Calculated properties

Crystal	Space group	Case	Method	Result
TiCdAl₂	P4/mmm, No. 123	(100) slab	r2SCAN	surface energy 1.52 J/m²
As₅Se₈	F4̄3m, No. 216	-	r2SCAN	bulk modulus 35 GPa
La₂Pt₄In₃	C2/m, No. 12	-	r2SCAN	bulk modulus 97 GPa
Zr3TaSi2	Fmm2	-	r2SCAN+rVV10	magnetic moment 0.00 μB per atom